First-principles data

| Formula | Space group | Theory | Remark | Formation energy [eV/atom] |
|---|---|---|---|---|
| C1 N2 Nb1 Ti2 | I4mm | BLYP | doubtful: it includes the strain energy of another functional's geometry | -1.40 |